At the DFT-r2SCAN level, Sc4C3 [I-43d] shows an a-axis lattice thermal conductivity at room temperature (r2SCAN, phonon BTE) of 10.58 W/m·K, a κL along b at room temperature (r2SCAN, phonon BTE) of 10.58 W/m·K, a r2SCAN BTE lattice thermal conductivity along c at room temperature of 10.58 W/m·K, a phonon mean free path at 50% cumulative lattice thermal conductivity at room temperature (BTE, r2SCAN) of 18.8 nm, a four-phonon contribution to the total scattering rate of heat-carrying phonons at room temperature (BTE, r2SCAN) of 12.0 % and a lattice contribution to the thermal conductivity at room temperature, maximized over direction (Boltzmann equation, r2SCAN functional) of 10.58 W/m·K.
At the r²SCAN+rVV10 level, the (10-2) surface of Rb2Sb4S7 [P21/c] shows a VBM depth below vacuum of 4.47 eV.